Within SOGGA11, fergusonite LuTaO4 (C2/c, monoclinic) is found to have a m_h* (harmonic average over directions) of 2.033 m_0.